DFT results

DFT-LDA gives InTe (space group #194) (under uniaxial strain of -0.8% in the [11-20] direction) (remark: without LO-TO splitting) a highest zone-center phonon of 215 cm⁻¹.